Simulation summary

lithium aluminum selenide in Pna21, No. 33 by r2SCAN => electronic permittivity by r2SCAN 4.55
(211) SrPdCd4 surface in Pmma, No. 51 by r2SCAN => surface energy 0.70 J/m2